{"formula": "InGaZnO₄ in a low-density amorphous state at 5.53 g/cm³", "case": "Zn atom (neighbours O at 2.00, 2.05, 2.12, 2.19 and 2.33 Å; H at 1.67 Å; nearest metal Ga at 2.82 Å; 1.67 Å from the defect) at interstitial H (charge -1; as H on metal; nearest metals Zn at 1.7 Å, Ga at 1.8 Å, Zn at 2.2 Å, Ga at 2.9 Å and Ga at 3.1 Å)", "xc": "HSE06 ΔSCF on r2SCAN geometries", "remark": "not checked against measurements; a learned potential made the glass; usually not the lowest form at this charge; without the cell's charged background, about 0.2 eV higher per unit of positive charge", "XPS chemical shift ΔEb of the Zn 2p level relative to its mean in the defect-free film [eV]": -0.56}
{"formula": "amorphous indium gallium zinc oxide with an atomic ratio of In:Ga:Zn = 1:1:4", "case": "random atom, defect-free", "xc": "r2SCAN ΔSCF", "remark": "not checked against measurements; a learned potential made the glass", "Zn 2p chemical shift with respect to the average Zn 2p binding energy in the defect-free film, lowest of 8 sites [eV]": -0.20, "XPS binding-energy shift of Zn 2p from the zinc average in the defect-free film (highest value among 8 sites) [eV]": 0.43, "site-to-site variation (1σ) in the Zn 2p core-level shift across 8 sites [eV]": 0.20}
{"formula": "a-Al₂O₃/a-InGaZnO₄ stack", "case": "Zn atom (bonded to 5 O at 1.97 to 2.28 Å; 6.8 Å into the amorphous InGaZnO4 from the interface) in a stack", "xc": "r2SCAN ΔSCF on HSE06 geometries", "remark": "atoms' shifts narrowly missed their lab check; one small model of the interface", "Zn 2p CLS vs. mean BE inside a-InGaZnO₄ [eV]": -0.42}
{"formula": "amorphous In-Zn oxide (In:Zn = 1:3)", "case": "Zn atom (neighbours O at 1.90, 1.93 and 2.11 Å; H at 1.55 Å; nearest metal Zn at 2.55 Å; 1.55 Å from the defect) at an O vacancy holding one H (charge -1; as H on metal; the missing O was bonded to 1 In and 3 Zn; nearest metals Zn at 1.5 Å, Zn at 2.0 Å, Zn at 2.1 Å, In at 2.1 Å and In at 3.5 Å)", "xc": "LAK ΔSCF on r2SCAN geometries", "remark": "not checked against measurements; a learned potential made the glass; it may ionize in a larger cell; metals trap two of the electrons, and in HSE06 such forms are almost never as stable as charge +1; without the cell's charged background, about 0.2 eV higher per unit of positive charge", "XPS chemical shift ΔEb of the Zn 2p level relative to its mean in the defect-free film [eV]": 0.22}
{"formula": "amorphous indium gallium zinc oxide with an atomic ratio of In:Ga:Zn = 2:1:3", "case": "Zn atom (with a share of the trapped electrons; neighbours O at 2.04, 2.04 and 2.07 Å; nearest metal Zn at 2.43 Å; 3.61 Å from the defect) at interstitial H (charge -1; as a hydroxyl; nearest metals Zn at 2.3 Å, Zn at 2.4 Å, Zn at 2.5 Å, In at 2.5 Å and Zn at 2.7 Å)", "xc": "HSE06 ΔSCF on r2SCAN geometries", "remark": "not checked against measurements; a learned potential made the glass; it may ionize in a larger cell; metals trap two of the electrons, and in HSE06 such forms are almost never as stable as charge +1; includes a lasting rearrangement of the glass; without the cell's charged background, about 0.2 eV higher per unit of positive charge", "XPS chemical shift ΔEb of the Zn 2p level relative to its mean in the defect-free film [eV]": -0.50}
{"formula": "diamond cubic Si", "sg": "Fd-3m", "case": "Sn on Si's site next to Zn on Si's site, charge -2, atom: Zn with 3 Si at 2.31 to 2.32 Å and 1 Sn at 2.52 Å, part of the defect", "xc": "PBEsol ΔSCF on r2SCAN geometries", "remark": "such values missed their lab check, which had only other elements; one k-point can split like atoms by about 0.3 eV", "Zn 2p core-level binding energy shift relative to substitutional Zn on the Si site in charge state -2 [eV]": 0.04}
{"formula": "amorphous indium gallium zinc oxide with an atomic ratio of In:Ga:Zn = 2:1:2", "case": "Zn atom (neighbours O at 1.93, 1.98, 2.01 and 2.04 Å; nearest metal Zn at 3.02 Å; 3.02 Å from the defect) at interstitial H (charge +1; as a hydroxyl; nearest metals Ga at 2.4 Å, In at 2.4 Å, In at 2.7 Å, Zn at 2.8 Å and Zn at 3.0 Å)", "xc": "LAK ΔSCF on r2SCAN geometries", "remark": "not checked against measurements; a learned potential made the glass; without the cell's charged background, about 0.2 eV higher per unit of positive charge", "XPS chemical shift ΔEb of the Zn 2p level relative to its mean in the defect-free film [eV]": -0.09}
{"formula": "amorphous In-Ga-Zn oxide (In:Ga:Zn = 1:3:2)", "case": "Zn atom (neighbours O at 1.86, 1.93 and 1.95 Å; nearest metal Ga at 2.91 Å; 3.51 Å from the defect) at interstitial H (charge +1; as a hydroxyl; nearest metals Ga at 2.4 Å, Ga at 2.5 Å, Ga at 2.5 Å, Ga at 2.7 Å and In at 3.2 Å)", "xc": "r2SCAN ΔSCF", "remark": "not checked against measurements; a learned potential made the glass; without the cell's charged background, about 0.2 eV higher per unit of positive charge", "XPS chemical shift ΔEb of the Zn 2p level relative to its mean in the defect-free film [eV]": 0.82}
{"formula": "amorphous In-Zn mixed oxide with a molar In-to-Zn ratio of 1:1", "case": "Zn atom (with a share of the trapped electrons; neighbours O at 1.93, 1.94 and 2.04 Å; nearest metal In at 2.82 Å; 1.92 Å from the defect) at an O vacancy (charge 0; the missing O was bonded to 3 In and 1 Zn; nearest metals Zn at 1.9 Å, In at 2.1 Å, In at 2.2 Å, In at 2.7 Å and Zn at 3.3 Å)", "xc": "r2SCAN ΔSCF", "remark": "not checked against measurements; a learned potential made the glass; the structure isn't a minimum in HSE06; it may ionize in a larger cell", "XPS chemical shift ΔEb of the Zn 2p level relative to its mean in the defect-free film [eV]": -0.12}
{"formula": "wurtzite ZnO", "sg": "P6₃mc", "case": "Sb at the Zn position, charge +1, atom: Zn with 4 O at 1.95 to 2.08 Å, 3.5 Å from the defect", "xc": "HSE06 ΔSCF on r2SCAN geometries", "remark": "such values missed their lab check, which had only other elements", "Zn 2p BE shift vs. pristine crystal [eV]": 0.69}
{"formula": "amorphous indium gallium zinc oxide with an atomic ratio of In:Ga:Zn = 5:1:6", "case": "Zn atom (neighbours O at 1.94, 1.95, 1.97 and 2.00 Å; nearest metal Zn at 2.85 Å; 3.74 Å from the defect) at interstitial H (charge +1; as a hydroxyl; nearest metals Zn at 2.5 Å, Zn at 2.6 Å, In at 2.7 Å, In at 3.0 Å and Zn at 3.3 Å)", "xc": "HSE06 ΔSCF on r2SCAN geometries", "remark": "not checked against measurements; a learned potential made the glass; without the cell's charged background, about 0.2 eV higher per unit of positive charge", "XPS chemical shift ΔEb of the Zn 2p level relative to its mean in the defect-free film [eV]": -0.58}
{"formula": "amorphous indium gallium zinc oxide with an atomic ratio of In:Ga:Zn = 2:1:1", "case": "Zn atom (neighbours O at 1.90, 1.91, 2.05 and 2.31 Å; nearest metal Ga at 3.21 Å; 3.06 Å from the defect) at an O vacancy (charge +2; the missing O was bonded to 3 In and 1 Zn; nearest metals In at 2.1 Å, In at 2.4 Å, Zn at 2.5 Å, In at 2.8 Å and Zn at 3.1 Å)", "xc": "LAK ΔSCF on r2SCAN geometries", "remark": "not checked against measurements; a learned potential made the glass; includes a lasting rearrangement of the glass; without the cell's charged background, about 0.2 eV higher per unit of positive charge", "XPS chemical shift ΔEb of the Zn 2p level relative to its mean in the defect-free film [eV]": 0.13}
{"formula": "amorphous indium gallium zinc oxide with an atomic ratio of In:Ga:Zn = 1:1:2", "case": "Zn atom (neighbours O at 1.90, 1.94, 1.95 and 2.10 Å; nearest metal Zn at 2.92 Å), non-defective cell, melt-quench realization 1", "xc": "LAK ΔSCF on r2SCAN geometries", "remark": "not checked against measurements; a learned potential made the glass", "XPS chemical shift ΔEb of the Zn 2p level relative to its mean in the defect-free film [eV]": 0.02}
{"formula": "amorphous indium gallium zinc oxide with an atomic ratio of In:Ga:Zn = 1:3:6", "case": "Zn atom (neighbours O at 1.92, 1.98, 2.15, 2.22 and 2.30 Å; nearest metal Ga at 2.80 Å; 3.67 Å from the defect) at interstitial H (charge +1; as a hydroxyl; nearest metals Zn at 2.4 Å, Ga at 2.4 Å, Ga at 2.5 Å, Ga at 2.5 Å and Zn at 2.6 Å)", "xc": "r2SCAN ΔSCF", "remark": "not checked against measurements; a learned potential made the glass; includes a lasting rearrangement of the glass; without the cell's charged background, about 0.2 eV higher per unit of positive charge", "XPS chemical shift ΔEb of the Zn 2p level relative to its mean in the defect-free film [eV]": -0.25}
{"formula": "a-Al₂O₃/a-In₃GaZn₂O₈ stack", "case": "Zn atom (bonded to 4 O at 1.93 to 2.03 Å; 2.4 Å from the defect's centre; 1.9 Å into the amorphous In3GaZn2O8 from the interface) at an O vacancy with added 2 H (charge +4; 2.0 Å into the amorphous In3GaZn2O8 from the interface) in a stack", "xc": "r2SCAN ΔSCF on HSE06 geometries", "remark": "atoms' shifts narrowly missed their lab check; one small model of the interface; includes a wider rearrangement of the stack; the passivant doesn't stay bonded at the defect", "core-level shift (CLS) of Zn 2p from its mean binding energy inside the pristine (defect-free) amorphous In₃GaZn₂O₈ [eV]": 1.22}
{"formula": "amorphous indium gallium zinc oxide with an atomic ratio of In:Ga:Zn = 3:1:1", "case": "Zn atom (neighbours O at 1.96, 2.03, 2.03 and 2.04 Å; nearest metal Zn at 3.12 Å), non-defective cell, melt-quench realization 4", "xc": "LAK ΔSCF on r2SCAN geometries", "remark": "not checked against measurements; a learned potential made the glass", "XPS chemical shift ΔEb of the Zn 2p level relative to its mean in the defect-free film [eV]": 0.09}
{"formula": "amorphous indium gallium zinc oxide with an atomic ratio of In:Ga:Zn = 3:1:2", "case": "Zn atom (neighbours O at 1.90, 1.93, 1.98 and 2.00 Å; nearest metal In at 2.74 Å; 3.99 Å from the defect) at interstitial H (charge +1; as a hydroxyl; nearest metals In at 2.6 Å, In at 2.6 Å, In at 2.7 Å, Ga at 2.8 Å and Ga at 2.9 Å)", "xc": "LAK ΔSCF on r2SCAN geometries", "remark": "not checked against measurements; a learned potential made the glass; without the cell's charged background, about 0.2 eV higher per unit of positive charge", "XPS chemical shift ΔEb of the Zn 2p level relative to its mean in the defect-free film [eV]": -0.53}
{"formula": "amorphous Ga-Zn oxide (Ga:Zn = 1:5)", "case": "Zn atom (with a share of the trapped electrons; neighbours O at 1.88 and 2.07 Å; nearest metal Zn at 2.54 Å; 4.51 Å from the defect) at interstitial H (charge -1; as a hydroxyl; nearest metals Zn at 2.4 Å, Zn at 2.4 Å, Zn at 2.6 Å, Zn at 2.6 Å and Zn at 3.3 Å)", "xc": "LAK ΔSCF on r2SCAN geometries", "remark": "not checked against measurements; a learned potential made the glass; it may ionize in a larger cell; metals trap two of the electrons, and in HSE06 such forms are almost never as stable as charge +1; includes a lasting rearrangement of the glass; without the cell's charged background, about 0.2 eV higher per unit of positive charge", "XPS chemical shift ΔEb of the Zn 2p level relative to its mean in the defect-free film [eV]": 0.19}
{"formula": "amorphous indium gallium zinc oxide with an atomic ratio of In:Ga:Zn = 1:2:1", "case": "Zn atom (neighbours O at 1.91, 1.94, 2.06 and 2.10 Å; nearest metal Zn at 2.77 Å; 3.77 Å from the defect) at interstitial H (charge +1; as a hydroxyl; nearest metals Ga at 2.5 Å, Ga at 2.5 Å, In at 2.6 Å, Ga at 2.9 Å and Ga at 3.3 Å)", "xc": "r2SCAN ΔSCF", "remark": "not checked against measurements; a learned potential made the glass; without the cell's charged background, about 0.2 eV higher per unit of positive charge", "XPS chemical shift ΔEb of the Zn 2p level relative to its mean in the defect-free film [eV]": 0.30}
{"formula": "amorphous indium gallium zinc oxide with an atomic ratio of In:Ga:Zn = 5:1:3", "case": "Zn atom (with a share of the trapped electrons; neighbours O at 1.93, 2.13 and 2.35 Å; nearest metal In at 2.79 Å; 1.62 Å from the defect) at an O vacancy (charge 0; the missing O was bonded to 3 In and 1 Zn; nearest metals Zn at 1.6 Å, In at 2.0 Å, In at 2.2 Å, In at 2.4 Å and In at 3.6 Å)", "xc": "LAK ΔSCF on r2SCAN geometries", "remark": "not checked against measurements; a learned potential made the glass; it may ionize in a larger cell", "XPS chemical shift ΔEb of the Zn 2p level relative to its mean in the defect-free film [eV]": 0.14}
{"formula": "amorphous In-Zn mixed oxide with a molar In-to-Zn ratio of 1:5", "case": "Zn atom (neighbours O at 1.89, 2.02 and 2.07 Å; H at 1.58 Å; nearest metal Zn at 2.86 Å; 1.58 Å from the defect) at interstitial H (charge -1; as H on metal; nearest metals Zn at 1.6 Å, Zn at 1.9 Å, Zn at 2.4 Å, Zn at 2.4 Å and Zn at 2.9 Å)", "xc": "LAK ΔSCF on r2SCAN geometries", "remark": "not checked against measurements; a learned potential made the glass; usually not the lowest form at this charge; without the cell's charged background, about 0.2 eV higher per unit of positive charge", "XPS chemical shift ΔEb of the Zn 2p level relative to its mean in the defect-free film [eV]": -0.07}
{"formula": "amorphous In-Ga-Zn oxide (In:Ga:Zn = 2:3:1)", "case": "Zn atom (with a share of the trapped electrons; neighbours O at 2.01, 2.03 and 2.05 Å; nearest metal In at 2.70 Å; 3.5 Å from the defect) at interstitial H (charge -1; as a hydroxyl; nearest metals Ga at 2.3 Å, Ga at 2.4 Å, Ga at 2.5 Å, In at 2.5 Å and In at 2.8 Å)", "xc": "LAK ΔSCF on r2SCAN geometries", "remark": "not checked against measurements; a learned potential made the glass; it may ionize in a larger cell; metals trap two of the electrons, and in HSE06 such forms are almost never as stable as charge +1; without the cell's charged background, about 0.2 eV higher per unit of positive charge", "XPS chemical shift ΔEb of the Zn 2p level relative to its mean in the defect-free film [eV]": -0.71}
{"formula": "amorphous Ga-Zn mixed oxide with a molar Ga-to-Zn ratio of 1:2", "case": "metal with a share of the trapped electrons at an O vacancy (charge 0)", "xc": "r2SCAN ΔSCF", "remark": "not checked against measurements; a learned potential made the glass", "site-averaged Zn 2p CLS (4 Zn sites, site BE minus mean Zn BE in the defect-free film) [eV]": -0.04, "lowest Zn 2p binding energy shift among 4 Zn sites with respect to the Zn average in the defect-free film [eV]": -0.34, "maximum ΔEB(Zn 2p) over 4 Zn-occupied sites, referenced to the mean for Zn in the defect-free film [eV]": 0.37, "1-standard-deviation spread of the Zn 2p XPS chemical shift over the 4 sites at which that atom is zinc [eV]": 0.32}
{"formula": "amorphous In-Zn mixed oxide with a molar In-to-Zn ratio of 1:2", "case": "metal atom (of those within 4 Å) whose 1s level changes most at interstitial H (charge +1)", "xc": "r2SCAN ΔSCF", "remark": "not checked against measurements; a learned potential made the glass; without the cell's charged background, about 0.2 eV higher per unit of positive charge; some sites aren't minima in HSE06; some sites include a lasting rearrangement of the glass", "site-averaged Zn 2p CLS (4 Zn sites, site BE minus mean Zn BE in the defect-free film) [eV]": 0.39, "lowest Zn 2p binding energy shift among 4 Zn sites with respect to the Zn average in the defect-free film [eV]": 0.00, "maximum ΔEB(Zn 2p) over 4 Zn-occupied sites, referenced to the mean for Zn in the defect-free film [eV]": 0.55}